Computed values

Task: estimate the PBEsol result for SmYCo (space group Immm) (+0.5% biaxial strain in the (100) plane) (remark: doubtful).
Answer: magnetic moment 2.0 μB/atom

Task: estimate the r²SCAN result for NpCuSbO (space group P4/nmm).
Answer: magnetic moment 0.9 μB/atom

Q: What does rev-vdW-DF2 give for VZrS2Se2 (space group No. 164)?
A: The magnetic moment is 0.2 μB/atom.

Q: What does AM05 give for Co2IrNi3Ga2 (space group No. 115)?
A: The magnetic moment is 0.5 μB/atom.